At the DFT (r2SCAN) level, FrRbK2BrCl3 in Pm shows a Debye temperature from elastic wave velocities of 156.0 K.
According to PET-OMat-S (machine-learned potential), HfScAl$_{3}$ in C2 has a Debye temperature from elastic wave velocities of 400.0 K.
According to DFT (PBEsol), RbZnP in P-6m2 has a Debye temperature from elastic wave velocities of 291.9 K.
According to DFT (PBEsol), AuAlS$_{2}$ in R-3m has a Debye temperature from elastic wave velocities of 276.9 K.
At the PET-OMat-S (machine-learned potential) level, Co5Pt3Ge4 in Pm shows a Debye temperature from elastic wave velocities of 275.3 K.
At the DFT (PBEsol) level, AgPdZnSi$_{2}$ in C2 shows a Debye temperature from elastic wave velocities of 308.4 K.
According to DFT (PBEsol), Hf$_{2}$Ga$_{2}$Al in Fdd2 has a Debye temperature from elastic wave velocities of 353.3 K.
At the DFT (PBEsol) level, Ti$_{2}$V$_{2}$C$_{3}$ in C2/m shows a Debye temperature from elastic wave velocities of 817.8 K.
At the GFN1-xTB (tight binding) level, Ga$_{6}$NP$_{3}$As$_{2}$ in Pm shows a Debye temperature from elastic wave velocities of 339.4 K.
At the DFT (PBEsol) level, Rb$_{4}$IrO$_{4}$ in C2/m shows a Debye temperature from elastic wave velocities of 201.9 K.
At the DFT (PBEsol) level, Ba4AsSe2 in Cmcm shows a Debye temperature from elastic wave velocities of 169.1 K.
According to DFT (PBEsol), HfZn$_{3}$Al$_{3}$ in R-3m has a Debye temperature from elastic wave velocities of 378.0 K.
At the DFT (PBEsol) level, NbMo2Pt in Ama2 shows a Debye temperature from elastic wave velocities of 369.2 K.
According to PET-OMat-S (machine-learned potential), CaPb$_{4}$Te$_{4}$Se in I4/m has a Debye temperature from elastic wave velocities of 171.4 K.
At the DFT (PBEsol) level, AgCu$_{5}$ in Amm2 shows a Debye temperature from elastic wave velocities of 316.4 K.
At the DFT (PBEsol) level, V2PdAg in C2/m shows a Debye temperature from elastic wave velocities of 412.0 K.
At the PET-OMat-S (machine-learned potential) level, Nb$_{2}$NiPt in C2/m shows a Debye temperature from elastic wave velocities of 262.5 K.
At the DFT (r2SCAN) level, Co$_{8}$BC$_{3}$ in C2/m shows a Debye temperature from elastic wave velocities of 512.7 K.
At the DFT (PBEsol) level, RbO$_{4}$Br in Pnma shows a Debye temperature from elastic wave velocities of 169.3 K.
According to DFT (PBEsol), V$_{2}$Ru in P-3m1 has a Debye temperature from elastic wave velocities of 528.9 K.
At the DFT (PBEsol) level, Pd5Se4 in P21/c shows a Debye temperature from elastic wave velocities of 234.8 K.
At the PET-OMat-S (machine-learned potential) level, Nb$_{3}$Ir$_{5}$ in Amm2 shows a Debye temperature from elastic wave velocities of 353.5 K.
At the DFT (PBEsol) level, Hf$_{2}$ZrIn$_{3}$ in Cmmm shows a Debye temperature from elastic wave velocities of 279.5 K.
At the SevenNet-0 (machine-learned potential) level, BaCaO2 in P4/mmm shows a Debye temperature from elastic wave velocities of 366.1 K.
At the DFT (PBEsol) level, AuInBi in C2/m shows a Debye temperature from elastic wave velocities of 130.6 K.
According to MACE-MPA-0 (machine-learned potential), NaTeAsO5 in P-1 has a Debye temperature from elastic wave velocities of 296.6 K.
According to MACE-MPA-0 (machine-learned potential), Sn$_{4}$P$_{7}$N in R3 has a Debye temperature from elastic wave velocities of 285.9 K.
According to DFT (PBEsol), Ga$_{2}$Al$_{3}$O$_{8}$ in C2/m has a Debye temperature from elastic wave velocities of 654.1 K.
According to DFT (PBEsol), Ta4Ga2C in Pbam has a Debye temperature from elastic wave velocities of 390.2 K.
At the MACE-MPA-0 (machine-learned potential) level, Cu$_{3}$Co$_{2}$Pt$_{4}$ in C2/m shows a Debye temperature from elastic wave velocities of 306.4 K.
At the DFT (PBEsol) level, ZrZn2Sb in I-4m2 shows a Debye temperature from elastic wave velocities of 366.5 K.
According to PET-OMat-S (machine-learned potential), BaIrAl4 in Pmma has a Debye temperature from elastic wave velocities of 336.4 K.